Calculated properties

We ran r²SCAN+U+rVV10 on tetragonal Cs₂CoI₅ (#107) and found that its effective mass of conduction electrons within the a–b plane is 0.75 m₀ and its electron effective mass along the c axis is 8.9 m₀.
When cubic Na₄BaHg₃F₁₂ (#204) is calculated with r²SCAN shifted to the HSE06 gap, the direct absorption onset at α = 10 μm⁻¹ is 5.77 eV, the α at 589 nm (direct transitions only) is 0.00 per μm and the maximum theoretical PV efficiency for a 0.5-micrometer-thick absorber (direct absorption only) is 0.0 %.
We ran r²SCAN on h-YInO₃ and found that its C11 is 230 GPa, its C12 is 121 GPa, its C13 is 114 GPa, its C33 is 270 GPa and its C44 is 71.6 GPa.
We ran r²SCAN+rVV10 on TaBr5 (C2/m) and found that its ⟨q_Bader⟩(Ta) is 2.28 e and its ⟨q_Bader⟩(Br) is -0.46 e.